DFT results

TiAg3Zn12 (space group P4/mmm), neutral Ti-on-Zn antisite (site 5 of 5), 32-atom cell, from the pure elements by DFT (PBEsol) → formation energy 0.2 eV
WPd12In3 (space group P4/mmm, #123), neutral Pd monovacancy (site 2 of 5), 32-atom cell, chemical potentials of the pure elements by PET-MAD-S 1.6 (machine-learned potential) → formation energy 1.3 eV
Pt2S2SeTe (space group P2/m), neutral Se vacancy, 24-atom cell, from the pure elements by r²SCAN+rVV10 → formation energy 2.1 eV
Ru2NiAgAl6 (space group Amm2, #38), neutral Ru monovacancy (next to 9 Al, 1 Ni and 4 Ru), 30-atom cell, chemical potentials of the pure elements by WC (remark: doubtful: it includes the strain energy of another functional's geometry) → formation energy 2.1 eV
Cd2HgZn2S5 (space group Cm), neutral Zn vacancy (site 1 of 2), 30-atom cell, from the pure elements by hybrid DFT (HSE06) (remark: doubtful: it includes the strain energy of another functional's geometry) → formation energy 5.3 eV
NaAg3S2 (space group Fd-3m, #227), neutral Ag monovacancy, 24-atom cell, chemical potentials of the pure elements by DFT (r2SCAN) → formation energy 0.8 eV
ordered In0.5Al0.5P (space group Pmm2, #25), neutral Cu interstitial, 24-atom cell, chemical potentials of the pure elements by MACE-MPA-0 (machine-learned potential) → formation energy 1.3 eV
yttrium fluoroselenide (space group P4/nmm, #129), neutral Y monovacancy, 24-atom cell, chemical potentials of the pure elements by r²SCAN+rVV10 → formation energy 8.7 eV
Sc6ZrS8 (space group Fm-3m), neutral N interstitial, 30-atom cell, from the pure elements by PET-OMat-S (machine-learned potential) → formation energy 1.4 eV
Pt3CuAl6 (space group P3m1, #156), neutral B interstitial, 40-atom cell, chemical potentials of the pure elements by r²SCAN-L (remark: doubtful: it includes the strain energy of another functional's geometry) → formation energy 2.4 eV
Pb3SSe2 (space group P-1, #2), neutral Pb monovacancy (site 3 of 4), 24-atom cell, chemical potentials of the pure elements by PET-OMat-S (machine-learned potential) → formation energy 2.0 eV
Ta4AlSi (space group P4/mcc, #124), neutral Si monovacancy, 24-atom cell, chemical potentials of the pure elements by DFT (PBEsol) → formation energy 3.5 eV
RbScTe2 (space group P63/mmc), neutral Rb vacancy, 32-atom cell, from the pure elements by DFT (PBEsol) (remark: doubtful) → formation energy 2.1 eV
TiSiGe (space group Fdd2), neutral Ti vacancy, 36-atom cell, from the pure elements by DFT (r2SCAN) → formation energy 3.7 eV
CaYZn4 (space group Immm, #71), neutral Y self-interstitial, 24-atom cell, chemical potentials of the pure elements by r²SCAN+rVV10+SOC → formation energy 2.2 eV
Zn4S3Te (space group R3m), neutral Zn vacancy (site 1 of 4), 32-atom cell, from the pure elements by DFT (r2SCAN) (remark: doubtful) → formation energy 2.5 eV
La4Sn3 (space group I-43d), neutral La vacancy, 28-atom cell, Sn-rich by r²SCAN+SOC (remark: doubtful: it includes the strain energy of another functional's geometry) → formation energy 1.7 eV
La4CoSnBi (space group P21/m), neutral La vacancy (next to 2 Bi, 1 Co, 4 La and 3 Sn), 28-atom cell, from the pure elements by TM (remark: doubtful: it includes the strain energy of another functional's geometry) → formation energy 3.4 eV
WCr3 (space group P4/mmm), neutral B interstitial, 32-atom cell, W-rich by DFT (r2SCAN) (remark: doubtful) → formation energy 1.6 eV
Ra2PdO3 (space group Immm, #71), neutral O monovacancy (next to 2 Pd), 30-atom cell, chemical potentials of the pure elements by BEEF-vdW (remark: doubtful: it includes the strain energy of another functional's geometry) → formation energy 2.7 eV
Mn3ZnF8 (space group C222, #21), neutral F monovacancy (site 3 of 3), 36-atom cell, chemical potentials of the pure elements by hybrid DFT (HSE06) (remark: not the ground state) → formation energy 5.4 eV
Hf2MnIr (space group Fm-3m), neutral Hf vacancy, 32-atom cell, from the pure elements by MACE-MPA-0 (machine-learned potential) → formation energy 3.5 eV
Pt2GeSi2 (space group P-1, #2), neutral Pt monovacancy (9-fold site), 30-atom cell, chemical potentials of the pure elements by DFT (r2SCAN) → formation energy 2.7 eV
Na2CaZn2O4 (space group C2/m, #12), neutral Li interstitial, 27-atom cell, chemical potentials of the pure elements by DFT (PBEsol) → formation energy 0.2 eV